First-principles data

At the N12-SX level, the KBr<sub>3</sub> (001) surface (P-1) (7.0 Å film) shows a theoretical direct gap E<sub>g</sub>,dir of 3.344 eV.